formula & system & method & remark & infrared band strength per cell for out-of-plane polarisation [km/mol] \\
\hline
clean Si(001)-2×1 & band of the rock of PH2 bonded to Si (one mode per cell) at the reacting site after the step PH3(g) → PH2* + H* (at the two atoms of one dimer (bare Si and bare C)), 2.4 nm² cell & rev-vdW-DF2 & not checked against measurements; the product may have lower forms & 0.1 \\